Simulation summary

r2SCAN+rVV10 predicts that the TiSiP₄O₁₄(101̄0) surface (space group No. 147) (remark: about 2.6 eV less on a face of like energy) has a semilocal ionization energy of 11.32 eV and an EA (semi-local DFT) of 7.63 eV.
r2SCAN+rVV10 predicts that the Ga₁₅AgO₁₆F₁₆(1 1 0) surface (space group No. 3) has a semilocal ionization energy of 8.46 eV and an EA (semi-local DFT) of 7.46 eV.
r2SCAN meta-GGA predicts that the pyrochlore Hf₂La₂O₇(2 1 1) surface (atoms: as cut, against: GaAs) has a semilocal ionization energy of 5.55 eV, an EA (semi-local DFT) of 0.79 eV, a conduction band offset relative to GaAs (semilocal DFT) of 3.36 eV, a hole injection barrier from GaAs without a hybrid functional of 0.44 eV and a barrier height min(Φ_e, Φ_h) from GaAs at the semi-local DFT level of 0.44 eV.
r2SCAN+rVV10 gives the SrBa₂Cs₂O₄(0001) surface (space group No. 164) a semilocal ionization energy of 1.69 eV and an EA (semi-local DFT) of -0.23 eV.
r2SCAN meta-GGA gives the (0001) surface of LiHoTe2 (space group R-3m) (remark: 4f levels left out) a semilocal ionization energy of 4.33 eV and an EA (semi-local DFT) of 2.98 eV.
r2SCAN+rVV10 predicts that the SnMgF₆(011̄2) surface (space group No. 148) (against: Si) has a semilocal ionization energy of 11.38 eV and an EA (semi-local DFT) of 5.08 eV.
r2SCAN+rVV10 gives the GeSi₁₁C₁₂(0 1 0) surface (space group No. 26) (against: water) a semilocal ionization energy of 5.47 eV and an EA (semi-local DFT) of 3.07 eV.
r2SCAN+rVV10 predicts that the HfAgF₇(0 0 1) surface (space group No. 4) (remark: a learned potential puts a cut that couldn't be used 0.06 J/m² lower) has a semilocal ionization energy of 9.78 eV and an EA (semi-local DFT) of 8.68 eV.
r2SCAN+rVV10 predicts that the SnPb₂O₄(1 1 0) surface (space group No. 55) (against: water) has a semilocal ionization energy of 4.82 eV and an EA (semi-local DFT) of 2.17 eV.
r2SCAN+rVV10 gives the Cd₂SbBr₂(0 0 1) surface (space group No. 4) (against: TiO2) a semilocal ionization energy of 5.92 eV and an EA (semi-local DFT) of 4.56 eV.
r2SCAN+rVV10 gives the (010) surface of BeAu2O3(OH)F (space group Cmcm) a semilocal ionization energy of 8.41 eV and an EA (semi-local DFT) of 6.62 eV.
r2SCAN+rVV10 predicts that the (010) surface of K2S (space group Pnma) (atoms: as cut) has a semilocal ionization energy of 4.33 eV and an EA (semi-local DFT) of 1.41 eV.
r2SCAN+D3 gives the CaNa₃Cs₄SbTe₃(0 0 1) surface (space group No. 12) a semilocal ionization energy of 2.19 eV and an EA (semi-local DFT) of 0.31 eV.
r2SCAN+rVV10 gives the CsSi₃BP₄(0 0 1) surface (space group No. 11) (against: Si) a semilocal ionization energy of 1.54 eV and an EA (semi-local DFT) of -0.12 eV.
r2SCAN meta-GGA gives the Th₅LaCs₂O₁₁N(0 1 1) surface (space group No. 6) (remark: a learned potential puts a cut that couldn't be used 0.59 J/m² lower) a semilocal ionization energy of 3.53 eV and an EA (semi-local DFT) of 1.16 eV.
r2SCAN+rVV10 predicts that the phenacite-type Zn₂GeO₄(213̄1) surface (against: CdTe) (remark: about 0.3 eV more on a face of like energy) has a semilocal ionization energy of 7.39 eV and an EA (semi-local DFT) of 4.73 eV.
r2SCAN+rVV10 predicts that the (001) surface of Ti3Nb2WO14 (space group P21/m) has a semilocal ionization energy of 9.01 eV and an EA (semi-local DFT) of 7.39 eV.
r2SCAN+rVV10 predicts that the NiCdF₆(011̄2) surface (space group No. 148) has a semilocal ionization energy of 9.91 eV and an EA (semi-local DFT) of 7.77 eV.
r2SCAN+rVV10 predicts that the BiLiO₃(0001) surface (space group No. 148) has a semilocal ionization energy of 7.40 eV and an EA (semi-local DFT) of 5.68 eV.
r2SCAN+rVV10 predicts that the wurtzite MgTe(101̄0) surface (against: CdTe) has a semilocal ionization energy of 6.21 eV and an EA (semi-local DFT) of 3.07 eV.
r2SCAN+rVV10 gives the MgTbCsTe₃(0 1 0) surface (space group No. 63) (against: Si) (remark: 4f levels left out) a semilocal ionization energy of 3.22 eV and an EA (semi-local DFT) of 1.25 eV.
r2SCAN+U+rVV10 gives the V₂NiO₆(1 0 0) surface (space group No. 15) a semilocal ionization energy of 9.17 eV and an EA (semi-local DFT) of 6.36 eV.
r2SCAN+rVV10 gives the InCl(0 1 0) surface (space group No. 63) a semilocal ionization energy of 4.26 eV and an EA (semi-local DFT) of 3.14 eV.
r2SCAN+rVV10 gives the Pb₂OIF(1 0 0) surface (space group No. 67) (against: water) (remark: about 0.9 eV less on a face of like energy) a semilocal ionization energy of 6.77 eV and an EA (semi-local DFT) of 4.28 eV.